## Si(100)-p(2×2) (clean, buckled dimers), surface Si atom (bonded to 3 Si; 0.7 Å below the surface's top heavy atom; one of 4 alike)
PBEsol ΔSCF on r2SCAN+rVV10 geometries results
remark: less sure, as electrons probably drifted into a level that the hole pulls down
core-level Si 2p3/2 binding energy (from the vacuum level, calibrated to one measured line): 104.53 eV
core-level Si 2p3/2 binding-energy shift (relative to the substrate's own line): 0.19 eV